According to a collision-limit estimate on ωB97M(2)//PBE0-D3(BJ), the gas-phase reaction WF5(NHtBu) → WF5 + NHtBu (remark: not checked against measurements) has a log10 of an upper bound on the high-pressure rate constant in s⁻¹ (200 °C) of -15.4, a log10 of an upper bound on the high-pressure rate constant in s⁻¹ (300 °C) of -9.1 and a log10 of an upper bound on the high-pressure rate constant in s⁻¹ (400 °C) of -4.7.
According to optB88-vdW//r²SCAN+rVV10, the reaction [C2H3O2]* + MoCl5 → Cl* + [C2H3O2]MoCl4* at a full inhibitor layer of acetic acid (bound by AcOH + OH* → C2H3O2* + H2O; 3.9 per nm²), less one molecule per cell, on OH-terminated amorphous Ta2O5 (4.7 OH nm⁻²) (in-plane cell area 1.27 nm²) (remark: not checked against measurements; in the adsorbed product the ligand only bridges to the surface; one patch of a glass that a learned potential made; other bonds change too; the slab has a lower form) has a reaction energy (from the separated reactants to the adsorbed products) of -1.58 eV.
According to DFT-r2SCAN, the recoil ejection of N from the surface of clean AlN(10-10) surface (momentum imparted along the outward normal to N lying 0.84 Å below the uppermost atom and held to the surface by 4 N-Al bonds, 0.93 nm² surface cell at 0 K) has a mean length of its N-Al bonds to the surface (before the kick) of 1.88 Å, a Bader charge of the kicked N (before the kick) of -2.40 e and a mean Bader charge of the Al bonded to it (before the kick) of 2.36 e.
At the a collision-limit estimate on ωB97M-V//PBE0-D3(BJ) level, the gas-phase reaction GeHMe3 → GeHMe2 + Me (remark: not checked against measurements) shows a log10 of an upper bound on the high-pressure rate constant in s⁻¹ (200 °C) of -17.9, a log10 of an upper bound on the high-pressure rate constant in s⁻¹ (300 °C) of -11.5 and a log10 of an upper bound on the high-pressure rate constant in s⁻¹ (400 °C) of -7.0.
According to LAK on r²SCAN geometries, an O atom (bonded to 2 In and 2 Zn at 1.93 to 2.34 Å) in amorphous InGaZnO4 (cooled at 3 K/ps) (defect-free, quenched sample 1) (remark: such values missed their lab check; a learned potential made the glass) has a quadrupole coupling C_Q of ¹⁷O of 2.03 MHz.
At the BEEF-vdW on rescaled rev-vdW-DF2 geometries level, near-surface H out-diffusion in Ru(0001) (1.7 H atoms/nm², from the lowest-energy site at a depth of 2.15–4.3 Å to the lowest-energy site within 2.15 Å below the surface) shows an overall barrier (without zero-point energy) of 0.64 eV.
According to ωB97M-V//ωB97X-D3(BJ), ion-pair production in the gas phase (e + AsH2(NH2) → AsH(NH2)⁺ + H⁻ + e) (remark: not checked against measurements) has a thermochemical threshold energy at 0 K of 9.46 eV.
According to harmonic transition-state theory on rev-vdW-DF2, the reaction O2* → 2 O* on Ir(111) precovered with 1.2 (MeCp) per nm² (slab cell with a surface area of 1.61 nm²) (remark: this method missed its lab check on clean surfaces' barriers; any barrier to entering the layer is left out) has a log10 of the reaction probability per collision from the gas (300 °C, if the layer doesn't block it) of 0.0.
According to PBEsol (partly with r²SCAN force constants) + T-matrix and Boltzmann transport, a titanium interstitial defect (Ti_i) in elemental silicon-I (defect conc. 1E20/cm3, q = +1, 3 unpaired e⁻, excl. free-carrier scattering) (remark: the same calculation in r2SCAN missed its lab check on dopants that give free carriers; leaves out scattering by the defect's spin or reorientation) has a lattice thermal conductivity at 300 K (with only the defect's force-constant change, as if it had no mass) of 97.0 W/(m K).
At the transition-state theory on r²SCAN+rVV10 level, the reaction Si-N + HBr → Si-Br + H-N of one molecule with one Si-N bond in a-SiCN:H (39 at.% H, Si36N22C28H54) (at one 1.77 Å bond picked for a low transition state, with the attacked Si bonded to 1 H, 1 N and 2 C, and the leaving N to 1 H and 2 Si at angles of 114° and 121° to the bond) (remark: not checked against measurements; the glass is a bond-switching model; may be several orders of magnitude too high; the highest of 2 saddles; no tunnelling or back reaction) shows a log10 of the rate constant in s⁻¹ (once the molecule is beside the bond, 25 °C) of 5.7 and a log10 of the rate per bond in s⁻¹ (in equilibrium with the gas at 1 bar, 25 °C) of 5.5.
According to rev-vdW-DF2, Ti(OiPr)4 adsorbed on bare Mo(110) (coverage 0.65 per nm², intact) has a shortest bond from adsorbate O to surface Mo of 2.14 Å.
According to r²SCAN+rVV10, Ru_3/InP(110) (clean surface) (putative global minimum, including any reaction with the surface) (remark: an atom lies within the surface; it reacts with the surface, and a lower structure may well be missing) has a shortest Ru-Ru distance within the cluster of 2.77 Å, a shortest distance to a surface P atom of 2.18 Å, a net Bader charge on the cluster of -0.53 e, a net Hirshfeld spin moment on the cluster of 0.0 μB and an adhesion energy against the free cluster frozen in this shape (positive if bound) of 13.27 eV.
At the ωB97M-V//r²SCAN+rVV10 with a CCSD(T) cluster correction level, the reaction O-H* + SiH4 → O-SiH3* + H2 (first ligand exchange) on α-cristobalite SiO2(101) terminated by 4.9 non-geminal single silanol groups per nm² (in-plane supercell area 1.63 nm²) (remark: not checked against measurements) shows an adsorption energy before reaction (negative if bound) of -0.24 eV, a reaction energy (from the separated reactants to the separated products) of -0.92 eV, a reaction energy (from the separated reactants to the adsorbed products, before desorption) of -0.98 eV and a desorption energy of the gaseous product of 0.06 eV.
According to r²SCAN+rVV10//rev-vdW-DF2, the TaN(10-11) surface reaction CHOH* → COH* + H* (ε phase, N-terminated slab) (remark: not checked against measurements) has a reaction energy (each species adsorbed separately) of -0.46 eV.
At the RPBE//r²SCAN+rVV10 level, the reaction Zr* + 4 F* + 2 H(Me2amd)(g) → Zr vacancy + ZrF2(Me2amd)2(g) + 2 HF(g) (Me2amd = N,N'-dimethylacetamidinate) at a top Zr atom (originally bonded to 6 F) on β-ZrF4(100) (1.54 nm² cell) (remark: r2SCAN+rVV10 missed its lab check on which materials etch) shows an overall reaction energy per atom removed of 2.06 eV.
According to scalar-relativistic r²SCAN, an isolated system of one neutral magnesium atom and one neutral copper atom (lowest electronic state found, positive when Cu carries the partial positive charge) has a dipole moment (1.6 Å apart) of -0.37 D, a dipole moment (1.8 Å apart) of -0.47 D, a dipole moment (2 Å apart) of -0.65 D and a dipole moment (2.2 Å apart) of -0.88 D.
According to ωB97M-V/SMD//B3LYP-D4 with no outer waters and a literature proton hydration energy, the aqueous half-reaction [VO2Cl2]⁻ + H2O + e⁻ ⇌ [VOCl2(OH)2]²⁻ (remark: this method missed its lab check; the method's mean absolute error on like measurements is 0.49 V) has a standard reduction potential vs SHE of 0.36 V.
According to RPBE//rev-vdW-DF2, the reaction Mo(CO)6* → Mo(CO)5* + CO* on Si-terminated tetragonal MoSi2(112) precovered with 15.7 Si per nm² (slab cell with a surface area of 1.65 nm²) (remark: this method puts whole depositions too far uphill; the surface itself rearranges; the layer rearranges into a lower form than its reference; the search may have missed a lower arrangement of the layer; the layer is metastable) has a reaction energy (each species adsorbed separately) of 0.35 eV.
According to PBEsol on r²SCAN+rVV10 geometries, a substrate-free HfO2 film 8 cation layers thick, cut parallel to the (100) plane of the tetragonal P42/nmc crystal (indexed to lattice parameters 3.6, 3.6 and 5.2 Å, peroxo groups on both faces, from 1 added O per 37 Å² cell on each) (remark: not checked against measurements) has an energy of the crystal that it was cut from relative to the bulk monoclinic (P21/c) phase of 134.8 meV per cation.
According to transition-state theory on r²SCAN+rVV10, the reaction Si-Si + H2O → Si-OH + H-Si of one molecule with one Si-Si bond in hydrogenated amorphous silicon carbide (SiC:H) with 42% H (modelled as Si40C44H60) (at one 2.31 Å bond picked as typical, with the attacked Si bonded to 1 H, 2 C and 1 Si, and the leaving Si to 2 C and 2 Si at angles of 103°, 113° and 114° to the bond) (remark: not checked against measurements; the glass is a bond-switching model; other bonds change too; no tunnelling or back reaction) has a log10 of the prefactor in s⁻¹ (including the zero-point term, 25 °C) of 13.9, a log10 of the rate constant in s⁻¹ (once the molecule is beside the bond, 400 °C) of -6.8, a log10 of the rate per bond in s⁻¹ (in equilibrium with the gas at 1 bar, 400 °C) of -12.0, a log10 of the prefactor in s⁻¹ (including the zero-point term, 400 °C) of 12.7, a log10 of the rate constant in s⁻¹ (once the molecule is beside the bond, 900 °C) of 1.2 and a log10 of the rate per bond in s⁻¹ (in equilibrium with the gas at 1 bar, 900 °C) of -4.5.
According to harmonic transition-state theory on rev-vdW-DF2, the reaction C6H6* → cyclo[CCHCHCHCHCH]* + H* on Si-terminated TiSi(210) (axes b < c < a) (remark: this method missed its lab check on barriers) has a log10 of the forward rate constant in s⁻¹ (200 °C) of 1.9, a log10 of the forward rate constant in s⁻¹ (300 °C) of 3.8, a log10 of the forward rate constant in s⁻¹ (400 °C) of 5.2, a log10 of the backward rate constant in s⁻¹ (300 °C, per site at unit coverages) of 5.0 and a log10 of the reaction probability per collision from the gas (300 °C) of -6.2.
At the PBE0-D3(BJ)/SMD//B3LYP-D4 level, the aqueous cleavage of the Sn-O bond of Sn(OH)3-OZn(OH)(H2O)2 (a cluster model of an oxide of In, Ga, Zn or Sn, such as IGZO or ITO) by HCl (3 extra explicit H2O, [preassociated etchant] = 1 M, via initial coordination of the entering group to the metal) (remark: this method missed its lab check; the metal has fewer neighbors than in many solids, so may react far more easily than its film; the metal may hold too few waters; ωB97M-V's barriers on metals are below measured ones; forms with a further bridge, which can be much lower, were left out) shows a Gibbs energy barrier at 25 °C (largest rise from the reactants or any minimum reached first) of 58.7 kJ/mol and a log10 of the Eyring rate per bond in s⁻¹ (25 °C, 1 mol/L of preassociated etchant) of 2.5.
At the DFT-r2SCAN level, an O atom (bonded to 1 In and 3 Zn at 1.94 to 2.17 Å) in amorphous In-Zn-O with In:Zn = 1:2 (defect-free, melt-quenched sample 2) (remark: such values missed their lab check; a learned potential made the glass) shows a quadrupole coupling C_Q of ¹⁷O of 1.52 MHz and a field-gradient asymmetry η of 0.27.
According to optB86b-vdW, single-layer ZrSe2 capped with an oppositely oriented SnSe2 monolayer in the AbC AcB arrangement (stacking notation starts at the bottom, capitals mark anions, common in-plane lattice imposed on the layers) (remark: not checked against measurements) has a valence band maximum relative to the vacuum above of -5.728 eV and a conduction band minimum relative to the vacuum above of -5.361 eV.